Simulation summary

## double perovskite calcium orthotellurate (10-2) surface
r2SCAN results
surface energy σ: 1.25 J/m^2

## serpentine Ni3Ge2O5(OH)4 (10-13) surface (P31m)
r2SCAN+U+rVV10 results
remark: may be polar
surface energy σ: 1.00 J/m^2

## Sr16Ge15SiO48 (Fm-3m), (100) surface
r2SCAN results
remark: may be polar
surface energy σ: 1.27 J/m^2

## ScSbS3 (103) surface (Pnma)
r2SCAN+rVV10 results
surface energy σ: 0.37 J/m^2

## MgZrPt6 (111) surface (P4/mmm)
r2SCAN results
surface energy σ: 2.12 J/m^2

## Ge2BP (114) surface (I-42d)
r2SCAN results
surface energy σ: 1.42 J/m^2

## Sr13Ir2 (100) surface (P-1)
r2SCAN results
surface energy σ: 0.36 J/m^2

## Al3O3N (10-10) surface (R-3m)
r2SCAN results
surface energy σ: 2.14 J/m^2

## Pd2CuIn (112) surface (I4/mmm)
r2SCAN results
surface energy σ: 1.27 J/m^2

## calcite-type vanadium borate (10-14) surface
r2SCAN+U results
surface energy σ: 1.04 J/m^2

## BeAl2GeN4 (I-42m), (102) surface
r2SCAN results
surface energy σ: 2.44 J/m^2

## Sc11InAl12N24 (12-1) surface (Pm)
r2SCAN results
surface energy σ: 1.79 J/m^2

## K2ZnTe2 (120) surface (Ibam)
r2SCAN+rVV10 results
surface energy σ: 0.30 J/m^2

## InGaAsP (01-15) surface (R3m)
r2SCAN results
remark: may be polar
surface energy σ: 0.94 J/m^2

## TbMgGa3 (150) surface (Cmcm)
r2SCAN results
surface energy σ: 0.95 J/m^2

## NbCuSi (Pnma), (112) surface
r2SCAN results
surface energy σ: 2.11 J/m^2

## PbCd11(CN2)12 (33-1) surface (C2/m)
r2SCAN results
surface energy σ: 0.36 J/m^2

## Fe3In2 (10-11) surface (R-3m)
r2SCAN results
surface energy σ: 1.16 J/m^2

## KCuSe (11-23) surface (P63/mmc)
r2SCAN results
surface energy σ: 0.39 J/m^2

## MnPtZn2 (211) surface (Fm-3m)
r2SCAN results
surface energy σ: 1.46 J/m^2

## ZnMnSnO4 (110) surface (P4122)
r2SCAN+U results
remark: may be polar
surface energy σ: 1.51 J/m^2

## tetragonal MnV2O4 (001) surface (I41/amd)
r2SCAN results
remark: may be polar
surface energy σ: 1.45 J/m^2

## TaNb6Au (Pm-3), (221) surface
r2SCAN results
surface energy σ: 2.49 J/m^2

## Ag2ZnGeTeS3 (111) surface (Cm)
r2SCAN results
surface energy σ: 0.37 J/m^2